Within r2SCAN+rVV10, monoclinic Ga6Fe6Sc [C2/m] is found to have a density of states within about 0.4 eV of the Fermi level of 0.466 states/eV per atom, a spin polarisation near the Fermi level of 1.48 % and a largest spin moment on one atom of 2.437 μB. A F substitutional on S (F_S) in trigonal niobium(II) sulfide [P3m1] (1-in-18 replacement) was studied in DFT (PBEsol), where its substitution energy equals 0.3 eV. Within r2SCAN meta-GGA, a Sn substitutional on Sb (Sn_Sb) (site 2 of 2) in monoclinic ordered AlAs0.4Sb0.6 [Cm] (1-in-9 replacement) is found to have a lattice constant a of 7.280 Å, a lattice constant b of 21.27 Å, a lattice constant c of 4.205 Å, a mean distance from the doped site to its 4 nearest neighbours of 2.635 Å and a change in volume per atom of 0.061 %. A (010)-cut slab of IrLa2MgO6 (thickness ≈ 8 Å) was studied in DFT (PBEsol), where its lattice constant a equals 5.533 Å, its lattice constant b equals 7.861 Å, its mean distance to the nearest neighbour equals 2.050 Å and its height between the outermost atoms equals 7.597 Å.